Crystal; Symmetry; Theory; Remark; Result
BaCeO3; Imma, #74; r2SCAN; -; "⟨q_Bader⟩(Ba) 1.57 e; ⟨q_Bader⟩(Ce) 2.32 e; ⟨q_Bader⟩(O) -1.30 e"
SrPdIn2Ge; I4mm, #107; r2SCAN; -; "ratio of absorption cross-section to particle volume for a small sphere suspended in water at wavelengths of 400 to 700 nm 14 μm²/μm³; ratio of absorption cross-section to particle volume for a small sphere suspended in water at wavelengths of 700 to 1350 nm 6.9 μm²/μm³"
MgRhPuO6; P-31c, #163; r²SCAN+U; -; "energy above the convex hull 137 meV per atom; density ρ 7.42 g/cm^3"
Ca6Bi3P; P21/c; HSE06; -; "calculated E_g (direct) 1.06 eV; calculated E_gap with SO coupling 0.77 eV; calculated minimum vertical band gap in the presence of SOC 0.77 eV"
Pd2PtCu; Cmmm, #65; r2SCAN; metallic, and in good metals electrons carry most of the heat; "κ_e (Wiedemann–Franz, 300 K) 100 W m-1 K-1; bulk/shear modulus ratio 2.91; longitudinal acoustic velocity 4.65 km s⁻¹; shear wave velocity 2.25 km s⁻¹; v_m 2.53 km s⁻¹; T_Debye 311 K; theoretical minimum κ_L 0.87 W m-1 K-1"
MnCu3Zn6; P2_1/m, #11; r2SCAN; -; "Mn 3d partial density of states at the Fermi level per eV per Mn atom 0.59; Cu 3d partial density of states at the Fermi level per eV per Cu atom 0.070; Zn 3d partial density of states at the Fermi level per eV per Zn atom 0.007"
CsLiMo3O10; Pnma, #62; r2SCAN; -; "magnitude of e²qQ/h at the Li site 0.145 MHz; highest zero-field quadrupole resonance frequency of the Li nuclei 0.074 MHz"
KZnNpO5; C2/c, #15; HSE06; -; "calculated E_g (direct) 2.88 eV; calculated E_gap with SO coupling 2.32 eV; calculated minimum vertical band gap in the presence of SOC 2.32 eV"
MgTi4S8; C2/m, #12; r2SCAN; -; "⟨q_Bader⟩(Mg) 1.71 e; ⟨q_Bader⟩(Ti) 1.80 e; ⟨q_Bader⟩(S) -1.11 e"
BaMgAgAs2; I-4m2, #119; r2SCAN; -; "Ba 5d partial density of states at the Fermi level per eV per Ba atom 0.19; Ag 4d partial density of states at the Fermi level per eV per Ag atom 0.18; As 4s partial density of states at the Fermi level per eV per As atom 0.014; As 4p partial density of states at the Fermi level per eV per As atom 0.84"
ErAu; Cmcm, #63; r2SCAN; -; "hyperbolic spectral bandwidth Δ(ħω) 0.00 eV; avg. Im ε_inter for λ from 800 to 2500 nm 42"
V6NiIr5; P2/m, #10; r2SCAN; -; "closest V–Ir contact distance 2.59 angstrom; closest V–Ni contact distance 2.64 angstrom"